Calculated properties

Calculations on PdCu2 (C2/m) (at 8 GPa) with EAM (force field) yield a volume per atom of 12.2 Å³/atom. With rev-vdW-DF2, we obtain for BiIO2Sn (I4mm) a volume per atom of 22.0 Å³/atom.